DFT results

Task: estimate the SCAN result for Li$_{3}$NbS$_{2}$Se$_{2}$ (Cmm2, orthorhombic) (+1.6% biaxial strain in the (100) plane) (remark: doubtful).
Answer: hole mass (harmonic mean over directions) 1.936 m_e